Calculated properties

| Compound | Space group | System | Theory | Remark | Result |
|---|---|---|---|---|---|
| (101) face of α-cristobalite (SiO2) bearing 4.9 single silanols (≡Si–OH) per square nanometre | - | reaction O-Sn(tBu)(NMe2)2* + NH3 → O-Sn(tBu)(NH2)(NMe2)* + HNMe2 (co-reactant's ligand exchange; following O-H* + Sn(tBu)(NMe2)3 → O-Sn(tBu)(NMe2)2* + HNMe2; the grafted Sn is bonded to one O of the surface), computational cell spanning 1.63 nm^2 | transition-state theory on r²SCAN+rVV10 | this method missed its lab check on barriers; a lower path may exist | log10 of the rate constant of crossing the barrier in s⁻¹ (from the adsorbed state, 300 °C) 5.5; log10 of the rate constant of crossing the barrier in s⁻¹ (from the adsorbed state, 400 °C) 6.4 |
| alpha-alumina | - | ruthenium at the aluminum position (Ru_Al), charge +1, spin 1, about C1 symmetry, nucleus: O with 3 Al at 1.86 to 2.02 Å and 1 Ru at 1.95 Å, 1.95 Å from the atom with the most spin | DD-PBE0 on HSE06 geometries | the sign means little, as η is near 1 | quadrupole coupling eQVzz/h of ¹⁷O 3.86 MHz |
| diffusion of silver along the Σ3 (111)[1-10] symmetrical tilt grain boundary in face-centered cubic copper | - | - | r²SCAN | this method missed its lab check | migration barrier of the pair of substitutional Ag and a vacancy on Cu sites (along [1-10]) 0.78 eV; migration barrier of the pair of substitutional Ag and a vacancy on Cu sites (along [11-2]) 0.78 eV |
| monoclinic zirconia | P2_1/c | nitrogen interstitial (N_i), total spin moment of 1 μB in the +4 charge state and 0 μB in the +3 charge state, with a metastable structure in the +3 charge state | r²SCAN | one charge is never the lowest (negative U) | mass-weighted displacement ΔQ between the charge states (+4/+3) 2.13 amu^½ Å; largest displacement of an atom between the charge states (+4/+3) 0.25 Å |